Relaxed structures from a DFT study of Cd on In's site next to P on In's site in InP (F-43m)

They can include metastable forms, forms that only their symmetry keeps from distorting, and reference structures, such as a clean host or a free molecule. Many lattices were held, and may come from another functional. Learned potentials proposed many of the starting structures, and made any amorphous part.

A supercell with the defect (1 Cd, 30 In and 33 P atoms, charge -1), relaxed in r2SCAN:
64
Lattice="0 0 11.8134 0 11.8135 0 -11.8135 0 0" pbc="T T T"
In -8.905 8.908 0.043
In -8.936 2.926 0.111
In -2.884 2.868 0.062
P -10.473 1.354 1.34
P -1.436 10.39 1.334
P -4.459 1.458 1.481
P -7.375 4.433 1.496
P -1.438 4.408 1.5
P -10.339 7.364 1.476
P -4.445 7.367 1.486
P -7.407 10.374 1.5
In -8.919 0.133 2.893
In -2.905 0.067 2.936
In -11.69 2.904 2.902
In -2.933 5.899 2.939
In -11.765 8.901 2.91
In -5.916 8.882 2.939
In -5.898 2.974 2.969
In -8.843 5.917 2.974
P -7.364 1.485 4.434
P -1.437 1.51 4.425
P -10.317 4.437 4.445
P -4.408 4.439 4.437
P -7.371 7.411 4.446
P -1.458 7.412 4.39
P -10.308 10.365 4.396
P -4.397 10.352 4.397
In -8.85 2.945 5.922
In -2.928 2.971 5.917
In -5.907 5.907 5.908
In -0.025 5.882 5.914
In -8.88 8.88 5.907
In -2.957 8.852 5.89
In -11.803 11.803 5.887
In -5.913 11.808 5.91
P -10.342 1.465 7.347
P -4.426 1.479 7.382
P -7.376 4.439 7.407
P -1.454 4.383 7.421
P -10.331 7.368 7.377
P -4.429 7.378 7.392
P -1.487 10.335 7.36
P -7.425 10.355 7.423
In -2.944 5.863 8.839
In -0.027 8.837 8.833
In -5.93 8.859 8.848
In -2.942 0.015 8.868
In -8.912 0.085 8.889
Cd -11.74 2.915 8.898
In -5.908 2.947 8.876
In -8.881 5.894 8.899
P -1.489 7.354 10.329
P -4.451 10.331 10.317
P -7.407 1.513 10.375
P -10.307 4.414 10.373
P -4.376 4.368 10.363
P -7.41 7.415 10.353
P -10.503 10.413 10.404
P -1.332 1.276 10.473
P -0.785 11.023 11.076
In -11.806 5.875 11.784
In -5.911 5.884 11.807
In -2.993 8.827 11.782
In -5.936 11.799 11.786

A supercell with the defect (1 Cd, 30 In and 33 P atoms, charge -1), relaxed in HSE06:
64
Lattice="0 0 11.8134 0 11.8135 0 -11.8135 0 0" pbc="T T T"
In -8.906 8.906 0.046
In -8.933 2.927 0.112
In -2.886 2.865 0.064
P -10.469 1.359 1.344
P -1.438 10.387 1.33
P -4.46 1.458 1.481
P -7.374 4.435 1.497
P -1.439 4.407 1.5
P -10.339 7.363 1.476
P -4.444 7.368 1.484
P -7.407 10.373 1.499
In -8.916 0.133 2.895
In -2.907 0.067 2.935
In -11.69 2.905 2.904
In -2.933 5.898 2.939
In -11.764 8.9 2.909
In -5.916 8.881 2.939
In -5.899 2.973 2.97
In -8.842 5.917 2.975
P -7.363 1.486 4.435
P -1.438 1.509 4.424
P -10.317 4.438 4.445
P -4.411 4.44 4.437
P -7.371 7.41 4.447
P -1.458 7.413 4.388
P -10.31 10.365 4.395
P -4.398 10.352 4.396
In -8.848 2.947 5.922
In -2.928 2.971 5.916
In -5.907 5.907 5.913
In -0.024 5.885 5.913
In -8.88 8.881 5.907
In -2.957 8.853 5.888
In -11.803 11.802 5.887
In -5.911 11.81 5.911
P -10.338 1.463 7.343
P -4.425 1.479 7.382
P -7.377 4.44 7.409
P -1.456 4.388 7.414
P -10.333 7.371 7.378
P -4.429 7.38 7.391
P -1.487 10.335 7.36
P -7.425 10.355 7.422
In -2.943 5.864 8.838
In -0.031 8.837 8.835
In -5.93 8.86 8.848
In -2.944 0.011 8.868
In -8.911 0.085 8.888
Cd -11.738 2.915 8.896
In -5.907 2.946 8.877
In -8.882 5.898 8.901
P -1.489 7.353 10.329
P -4.451 10.33 10.318
P -7.406 1.511 10.375
P -10.304 4.418 10.376
P -4.376 4.369 10.364
P -7.409 7.417 10.354
P -10.507 10.41 10.403
P -1.342 1.27 10.47
P -0.783 11.019 11.077
In -11.806 5.874 11.785
In -5.909 5.884 11.808
In -2.992 8.826 11.78
In -5.935 11.797 11.787

A supercell with the defect (1 Cd, 30 In and 33 P atoms, charge -1), relaxed in PBEsol:
64
Lattice="0 0 11.8134 0 11.8135 0 -11.8135 0 0" pbc="T T T"
In -8.904 8.905 0.036
In -8.941 2.925 0.114
In -2.887 2.864 0.065
P -10.499 1.343 1.315
P -1.444 10.391 1.342
P -4.462 1.456 1.483
P -7.379 4.431 1.497
P -1.436 4.406 1.501
P -10.338 7.362 1.474
P -4.445 7.367 1.488
P -7.41 10.375 1.498
In -8.928 0.138 2.88
In -2.906 0.069 2.944
In -11.686 2.903 2.9
In -2.933 5.896 2.939
In -11.772 8.895 2.91
In -5.916 8.884 2.939
In -5.899 2.974 2.971
In -8.841 5.92 2.977
P -7.371 1.483 4.429
P -1.432 1.514 4.428
P -10.316 4.436 4.444
P -4.408 4.438 4.439
P -7.369 7.413 4.449
P -1.46 7.407 4.394
P -10.309 10.366 4.389
P -4.398 10.353 4.401
In -8.85 2.943 5.923
In -2.925 2.974 5.92
In -5.907 5.907 5.91
In -0.024 5.879 5.916
In -8.882 8.882 5.905
In -2.958 8.852 5.892
In -11.802 11.797 5.885
In -5.914 11.811 5.91
P -10.349 1.469 7.35
P -4.425 1.481 7.382
P -7.377 4.438 7.407
P -1.446 4.375 7.431
P -10.33 7.367 7.377
P -4.427 7.377 7.394
P -1.488 10.337 7.364
P -7.424 10.357 7.421
In -2.94 5.865 8.84
In -0.024 8.84 8.833
In -5.927 8.863 8.847
In -2.933 0.027 8.874
In -8.904 0.088 8.886
Cd -11.735 2.913 8.895
In -5.904 2.951 8.878
In -8.881 5.892 8.9
P -7.407 7.413 10.35
P -1.487 7.36 10.33
P -4.444 10.338 10.315
P -7.406 1.52 10.377
P -10.314 4.407 10.368
P -4.373 4.371 10.366
P -10.495 10.416 10.395
P -1.31 1.286 10.482
P -0.793 11.009 11.068
In -11.807 5.875 11.784
In -5.912 5.883 11.81
In -2.994 8.83 11.785
In -5.937 11.798 11.785

A supercell with the defect (1 Cd, 30 In and 33 P atoms, charge -1), relaxed in RPBE:
64
Lattice="0 0 11.8134 0 11.8135 0 -11.8135 0 0" pbc="T T T"
In -8.905 8.908 0.043
In -8.948 2.916 0.119
In -2.884 2.862 0.069
P -10.526 1.32 1.286
P -1.432 10.399 1.345
P -4.465 1.454 1.481
P -7.382 4.428 1.495
P -1.435 4.407 1.504
P -10.339 7.36 1.475
P -4.451 7.362 1.488
P -7.41 10.377 1.502
In -8.94 0.146 2.866
In -2.905 0.072 2.941
In -11.68 2.893 2.89
In -2.933 5.899 2.939
In -11.766 8.9 2.91
In -5.915 8.886 2.941
In -5.9 2.973 2.971
In -8.84 5.921 2.977
P -7.376 1.48 4.423
P -1.431 1.516 4.426
P -10.316 4.432 4.439
P -4.409 4.439 4.438
P -7.369 7.415 4.45
P -1.458 7.412 4.391
P -10.304 10.368 4.388
P -4.393 10.354 4.4
In -8.849 2.943 5.924
In -2.926 2.973 5.918
In -5.907 5.906 5.91
In -0.029 5.877 5.91
In -8.882 8.885 5.907
In -2.956 8.852 5.895
In -11.807 11.792 5.883
In -5.918 11.806 5.907
P -10.347 1.461 7.344
P -4.428 1.481 7.379
P -7.377 4.439 7.409
P -1.448 4.377 7.428
P -10.331 7.365 7.372
P -4.428 7.377 7.394
P -1.489 10.339 7.369
P -7.427 10.358 7.427
In -2.939 5.867 8.84
In -0.014 8.843 8.834
In -5.922 8.866 8.848
In -2.93 0.041 8.878
In -8.908 0.091 8.892
Cd -11.734 2.913 8.898
In -5.901 2.952 8.878
In -8.88 5.898 8.901
P -1.486 7.362 10.33
P -4.439 10.339 10.316
P -7.405 1.521 10.38
P -10.305 4.412 10.372
P -4.367 4.368 10.368
P -7.407 7.421 10.352
P -10.495 10.425 10.413
P -1.301 1.285 10.498
P -0.793 11.007 11.071
In -11.809 5.875 11.782
In -5.915 5.878 11.801
In -2.994 8.827 11.794
In -5.938 11.793 11.782
